First-principles data

PET-OMat-S+D3(BJ) (machine-learned potential) gives Mg₂CdZnSe₄ (space group P-4m2) (remark: without LO-TO splitting) an ω_max(Γ) of 334 cm⁻¹.
HISS predicts that Zr₂AgAl₂ (space group P4/mbm) has a theoretical band gap of 0.00 eV.